Calculated properties

Within CCSD(T)-corrected RPA+rSE//r2SCAN+rVV10, HNMe2 adsorbed on Si(100)-(2×1), with one H on each dimer atom (adsorbed without dissociation, 0.85/nm²) (remark: not checked against measurements) is found to have a binding energy to the surface (negative if bound) of -0.31 eV.
Within rev-vdW-DF2//r2SCAN+rVV10, CH3COOH adsorbed on clean AlN(10-10) (adsorbed without dissociation, 1.08/nm²) (remark: not checked against measurements; at best metastable, as a reacted form is lower in r2SCAN+rVV10) is found to have a binding energy to the surface (negative if bound) of -2.06 eV.
Within HSE06-D3//r2SCAN+rVV10, MeSH adsorbed on hydroxylated monoclinic HfO2(-111), with 2.3 terminal OH and 2.3 bridging OH per nm² (adsorbed without dissociation, 0.76/nm²) (remark: not checked against measurements) is found to have a binding energy to the surface (negative if bound) of -1.11 eV.
Within HSE06-D3//r2SCAN+rVV10, atomic Cl adsorbed on hydroxylated α-Al2O3(0001), with 15.3 bridging OH per nm² (adsorbate loading of 0.73 per nm²) (remark: not checked against measurements) is found to have a binding energy to the surface (negative if bound) of -0.94 eV and a binding energy relative to ½ Cl2 (negative = more stable than ½ Cl2) of 0.37 eV.
Within RPA@PBEsol//r2SCAN+rVV10, adsorbed PH3 on bare Mo(110) (adsorbed without dissociation, 0.89/nm²) (remark: not checked against measurements; at best metastable, as a reacted form is lower in r2SCAN+rVV10) is found to have a binding energy to the surface (negative if bound) of -0.18 eV.
Within ωB97M-V//r2SCAN+rVV10, the β-Si3N4(0001) surface bearing 6.0 OH and 6.0 NH per nm², with adsorbed HBr (adsorbed without dissociation, 0.67/nm²) (remark: not checked against measurements; the surface is metastable, as it has a lower form) is found to have a binding energy to the surface (negative if bound) of -0.24 eV.
Within rev-vdW-DF2, Si3H8 on the Ni/Si-terminated (111) surface of NiSi (remark: this method missed its lab check; some starts fell apart, so it may be short-lived) is found to have a ΔE_ads (negative for stable adsorption) of -0.60 eV and a formation energy referenced to gas-phase SiH4 and H2 of -0.44 eV.
Within r2SCAN+rVV10, Ga(tBu)3 adsorbed on α-cristobalite SiO2(101) with 4.9 single silanols per nm² (adsorbed without dissociation, 0.61/nm²) (remark: this method missed its lab check) is found to have a binding energy to the surface (negative if bound) of -1.18 eV.
CO2 adsorbed on Ir(111)-(2×2)-O with 0.25 ML O in fcc hollows (adsorbed without dissociation, 0.98/nm²) was studied in r2SCAN+rVV10 (remark: not checked against measurements), where its binding energy to the surface (negative if bound) equals -0.35 eV.
TiCl4 adsorbed on bare 4H-SiC(11-20) (adsorbed without dissociation, 0.93/nm²) was studied in ωB97M-V//r2SCAN+rVV10 (remark: the same calculation in r2SCAN+rVV10 missed its lab check), where its binding energy to the surface (negative if bound) equals -3.16 eV.
AlEt3 adsorbed on Ge(100)-(2×1), with one H on each dimer atom (adsorbed without dissociation, 0.78/nm²) was studied in RPBE-D3//r2SCAN+rVV10 (remark: not checked against measurements; counts from the monomer, though the vapour can be largely dimers), where its binding energy to the surface (negative if bound) equals -0.68 eV.
Within ωB97M-V//r2SCAN+rVV10, acetone adsorbed on hydroxylated monoclinic ZrO2(-111), with 4.5 bridging OH per nm² (adsorbed without dissociation, 0.75/nm²) (remark: not checked against measurements; a bond of the surface opens) is found to have a binding energy to the surface (negative if bound) of -1.35 eV.